Simulation summary

AlN(0001) under H coverage, neutral Y atom on Al's site, 0.75 ML H (per top-layer atom), cell area 1.00 nm²
functional: r²SCAN+rVV10
remark: includes a rearrangement of the surface; its k-points omit Γ, so the gap may be too wide
highest occupied level of the slab (with Y in the third atomic layer, relative to vacuum): -7.91 eV
lowest unoccupied level of the slab (with Y in the third atomic layer, relative to vacuum): -4.09 eV
highest occupied level of the slab (with Y in the fifth atomic layer, relative to vacuum): -8.08 eV
lowest unoccupied level of the slab (with Y in the fifth atomic layer, relative to vacuum): -4.27 eV

the first intermediate in the aqueous cleavage of the Ta-O bond of TaO(OH)2-OTaO(OH)2 (a cluster model of Ta2O5) by H3PO4, 1 further explicit water, etchant at 1 mol/L, a path on which the metal first binds the new group; at this point: with the bond whole and a new group other than water on the metal
functional: B3LYP-D4/C-PCM
tantalum–oxygen separation along the bond to the leaving group: 1.997 angstrom

surface reaction SiF3N(CH3)2* → N(CH3)2* + SiF3* on C54 TiSi2(131) (Si/Ti termination, a < b < c setting)
functional: harmonic transition-state theory on optB88-vdW//rev-vdW-DF2
remark: the same calculation in rev-vdW-DF2 missed its lab check on barriers; DFT didn't follow the whole path
log10 of the rate constant of the forward reaction in s⁻¹ at 200 °C: 9.7
log10 of the rate constant of the forward reaction in s⁻¹ at 300 °C: 10.2
log10 of the rate constant of the forward reaction in s⁻¹ at 400 °C: 10.5
log10 of the reverse rate constant in s⁻¹ at 300 °C, per site at unit coverages: 2.4
common logarithm of the reaction probability per molecule striking the surface from the gas at 300 °C: 0.0

tetragonal (P42/nmc) Hf0.5Zr0.5O2 with Sr on 3.12% of the cation sites and W on 3.12% of the cation sites, stress-free, one quasi-random Hf15Zr15SrWO64 cell
functional: r²SCAN+rVV10
remark: this method missed its lab check
energy above the polar orthorhombic phase (Pca2_1): 30.8 meV per formula unit

cleavage of SiH2Cl2* into SiH2Cl* and Cl* on the (100) face of Co/Si-terminated CoSi predosed with 0.6 iPr-dad per square nanometre, 1.56 nm² cell, iPr-dad: 1,4-diisopropyl-1,4-diazabutadiene
functional: harmonic transition-state theory on rev-vdW-DF2
remark: this method missed its lab check on clean surfaces' barriers; the barrier may be far too high, as the path may not begin at the reactant's lowest pose
log10 of the reverse rate constant in s⁻¹ at 300 °C, per site at unit coverages: 6.0
log10(s_r) at 300 °C, with s_r the reactive sticking coefficient without blocking by the layer: 0.0

4H-CSi (P63mc, #186), substitutional As impurity at the Si site adjacent to a substitutional vanadium impurity at the Si site, 4H polytype, charge 0, spin 1, on the hexagonal site of Si and the quasi-cubic site of Si, about Cs symmetry, nucleus: C with 2 Si at 1.86 Å, 1 As at 1.89 Å and 1 V at 2.07 Å, 2.07 Å from the atom with the most spin
functional: r²SCAN on HSE06 geometries
remark: in a test radical the isotropic part was over 25% off the all-electron value
¹³C Fermi contact term a: -12.3 MHz
axial component b of the carbon-13 hyperfine tensor (A∥ = a + 2b): 0.86 MHz

amorphous ternary oxide containing gallium and zinc in a mole ratio of 1 to 2, Zn atom (neighbours O at 1.94, 1.98 and 2.02 Å; H at 1.60 Å; nearest metal Zn at 2.65 Å; 1.6 Å from the defect) at an O vacancy holding one H (charge -1; as H on metal; the missing O was bonded to 1 Ga and 2 Zn; nearest metals Zn at 1.3 Å, Zn at 2.0 Å, Ga at 2.7 Å, Ga at 3.2 Å and Ga at 3.4 Å)
functional: r²SCAN ΔSCF
remark: not checked against measurements; a learned potential made the glass; metals trap two of the electrons, and in HSE06 such forms are almost never as stable as charge +1; without the cell's charged background, about 0.2 eV higher per unit of positive charge
Zn 2p binding energy relative to the average for zinc in the defect-free film: 0.13 eV

asymmetric 52.2° Σ75 CSL boundary (3 -4 0)/(2 -11 10) decorated with oxygen in NiAl (structure type CsCl), lowest arrangement found, 1.63 solute atoms per nm²
functional: DFT (PBEsol)
remark: not checked against measurements; the solute changed the boundary's structure; counted from an added atom in the bulk, though it's lower there on a host's site; a lower structure may exist; may depend on the cell's size
segregation energy from an interstitial site in bulk NiAl (negative if bound) (mean per solute atom): -2.45 eV

gas-phase dissociative electron attachment e⁻ + PH(NEtMe)2 → P(NEtMe)2 + H⁻
functional: ωB97M-V//ωB97X-D3(BJ)
remark: not checked against measurements
E_th (thermochemical, 0 K): 2.48 eV

FE Hf0.5Zr0.5O2(001) (Pca2_1) between Si-terminated CoSi2(001) plates with no voltage across them, 8 cation planes thick, ordered alloy, fluorite-type CoSi2 strained to fit the film, abrupt single-domain model, polarization counted from cubic fluorite, with 1 O added for each outermost cation at its top interface
functional: r²SCAN+rVV10
remark: not checked against measurements; the electrode is strained by up to 5.1%; an electrode reconstructed; such voltages were far off in lab checks, mostly with the wrong sign
internal bias voltage at zero displacement field (top minus bottom electron barrier height): -0.20 V

elementary step SiH4* + F* ⟶ SiH3* + HF* on F-precovered Ir(211) at 12.8 F per nm², in-plane cell area 1.09 nm²
functional: harmonic transition-state theory on RPBE//rev-vdW-DF2
remark: the layer rearranges into a higher form than its reference, and a lower one may exist; an adsorbed state may be short-lived; a pose with a barely broken bond is lower; the products may have a lower form, or attract
log10 of the reverse rate constant in s⁻¹ at 300 °C, per site at unit coverages: -1.1

CH3OH* → CH3* + OH* on C2H5/Ru(0001) (C2H5 precoverage = 5.9 nm⁻²), in-plane cell area 1.02 nm²
functional: r²SCAN+rVV10//rev-vdW-DF2
remark: the same calculation in rev-vdW-DF2 missed its lab check on clean surfaces' barriers; the program warned about an electronic state; a lower path, on which other bonds change too, may exist; it binds differently on the clean surface
transition-state destabilisation relative to the clean surface, both energies referenced to the gas (positive = less stable): 0.92 eV